Formula  Space group  System  Theory  Remark  Result  experimental value
Ag3Au2  C2/m  -  PET-OMAD-S (machine-learned potential)  without LO-TO splitting  highest-frequency Γ mode without LO–TO splitting 151 cm⁻¹  -
Sn2Ta  I4/mcm  neutral Ta antisite on the Sn site, 24-atom cell  r2SCAN  -  mean outward relaxation of the nearest neighbours around the defect -0.087 Å; max. displacement of host atoms 0.254 Å  -
indium antimonide-IV  Cmcm  Li-on-In substitution (site 1 of 2), 1 in 12  HSE06  -  near-Fermi-level density of states (DOS, window half-width ≈ 0.4 eV) 0.296 states/eV per atom  -
Ru4Ir4Co  I4/mmm  (110) surface, 11.3 Å film  vdW-DF-cx  -  near-Fermi-level density of states (DOS, window half-width ≈ 0.2 eV) 1.241 states/eV per atom  -
AuPd2Sc3Mg3  -  film, in (10-10) orientation,, about 12 Å thick (on the ordered crystal's own axes), with Ca for the outermost Mg  PBEsol  -  near-Fermi-level density of states (DOS, window half-width ≈ 0.2 eV) 0.900 states/eV per atom  -
PtBa6Sb2  P31m  P-on-Sb substitution, 1 in 6  PBEsol  -  substitutional energy 0.29 eV  -
AgNiPd6  P4/mmm  neutral Pd antisite on the Ag site, 32-atom cell, from the pure elements  HSE06  doubtful: it includes the strain energy of another functional's geometry  E_form -0.08 eV  -
Ni2La2O5 (110)  P42/m  9.3 Å film  PBEsol+U  -  valence band maximum below the vacuum level 3.02 eV  -
ZnIr2Hf (110)  Fm-3m  11.0 Å film  PBEsol  -  workfunction 4.66 eV  -
W2Nb4SiGe3  Amm2  -  revTPSS  doubtful: it includes the strain energy of another functional's geometry  mixing enthalpy with respect to P4/mbm Nb2WSi2 and P4/mbm Nb2WGe2 0.515 meV per atom  -
NiMnS2O8  P-3m1  -  HSEsol  doubtful  effective mass of electrons 4.87 m_e  -
A7 antimony  -  substitutional Pd, 1 in 32  r2SCAN  -  substitutional energy 0.29 eV  -
NiCaSiGe2 (100)  I4mm  8.4 Å film  PBEsol  -  calculated band gap 0.00 eV  -
V4Cr  R-3m  neutral Cr vacancy, 35-atom cell, V-rich  r2SCAN  -  E_form 2.71 eV  -
Ni3C  R-3c  -  BEEF-vdW  doubtful: it includes the strain energy of another functional's geometry  formation energy 0.08 eV/atom  Ni3C (hexagonal, R-3c): formation enthalpy = 36 kJ/mol (298 K)
Fe4Mn (001)  Fmmm  9.9 Å film  PBEsol+DMFT  -  calculated band gap 0.00 eV  -
CoCr2  I4/mmm  -  LDA  -  near-Fermi-level density of states (DOS, window half-width ≈ 0.4 eV) 1.015 states/eV per atom  -
Au2Nb3  I4/mmm  La-on-Nb substitution (next to 5 Au and 9 Nb), 1 in 15  BLYP  doubtful: it includes the strain energy of another functional's geometry  substitutional energy 0.81 eV  -
CaPS3  R-3  sheet, 1 layer  rVV10  -  calculated band gap 2.79 eV  -
Zn8Pd (110)  I4/mmm  11.5 Å film  r2SCAN+SOC  doubtful: it includes the strain energy of another functional's geometry  specific surface energy 1.19 J/m^2  -
Bi3Au2  P63/mmc  In-on-Au substitution, 1 in 12  r2SCAN  -  near-Fermi-level density of states (DOS, window half-width ≈ 0.4 eV) 0.366 states/eV per atom  -
AlGa2P2Sb  Imm2  -  r2SCAN  -  atomic volume 23.0 Å³ per atom  -
AlTi2N  P63/mmc  Ag-on-Al substitution, 12.5% Ag  r2SCAN  -  near-Fermi-level density of states (DOS, window half-width ≈ 0.4 eV) 0.442 states/eV per atom  -
strontium orthovanadate (Sr3V2O8)  R-3m  Te-on-vanadium substitution, 1 in 4  TM  doubtful: it includes the strain energy of another functional's geometry  substitutional energy 6.88 eV  -
BiSn5Se6 (010)  C2/m  6.2 Å film  PBEsol  doubtful  workfunction 4.22 eV  -
ReSr2BaO6  I4/m  -  MACE-MPA-0 (machine-learned potential)  doubtful: the cell and its end members may not have kept one structure  mixing enthalpy with respect to I4/m Ba3ReO6 and I4/m Sr3ReO6 89.34 meV per atom  -
GaMn2Mo  P4/mmm  -  PBEsol  -  unit-cell parameter a 2.973 Å; lattice parameter c 5.640 Å  -
YScAg4  P4/mmm  (101) surface, 10.0 Å film  r2SCAN+rVV10  -  specific surface energy 1.68 J/m^2  -
ordered Sr3As0.5P1.5  Cm  -  PBEsol  -  crystal density 3.827 g cm⁻³; average nearest-neighbour interatomic distance 3.066 Å; unit-cell parameter a 15.95 Å; unit-cell parameter b 5.119 Å; lattice parameter c 8.866 Å; lattice angle β of the conventional cell 123.8 deg  -
SnLiBr3  Cmc21  ultrathin sheet, 1 layer  rev-vdW-DF2  -  valence band maximum below the vacuum level 6.61 eV  -
MoTi3C4 (11-20)  R-3m  4.6 Å film  MACE-MPA-0 (machine-learned potential)  -  specific surface energy 3.22 J/m^2  -
MnZr5Sb3  P63/mcm  W-on-Zr substitution (8-fold site), 1 in 20  mBEEF  -  near-Fermi-level density of states (DOS, window half-width ≈ 0.4 eV) 0.690 states/eV per atom; DOS spin polarization near EF -14.42 %; net μ_spin per cell 11.81 μB; max. atomic spin moment ms 3.496 μB  -